First-principles data

crystal  symmetry  system  functional  result
TiTaSi4  F222  -  PET-MAD-S 1.6 (machine-learned potential)  average volume per atom 14 Å³ per atom
cinnabar-phase cadmium telluride  -  substitutional Br on the Te site (BrTe), 1 in every 12 substituted  DFT-PBE  lattice constant a 4.606 Å; c 10.60 Å; mean distance between the dopant and its 4 nearest neighbours 3.070 Å; volumetric strain based on volume per atom 1.047 %
body-centered cubic tantalum(111) slab  -  3.8 Å thick layer  DFT (LDA)  density of states N(E) averaged over approximately E_F ± 0.2 eV 1.033 states/eV per atom
Hf3TaSi8  C222  neutral vacancy on the Si sublattice (VSi) (next to 4 Hf, 9 Si and 1 Ta), calculated in a cell of 24 atoms  DFT (LDA)  density of states N(E) averaged over approximately E_F ± 0.4 eV 0.365 states/eV per atom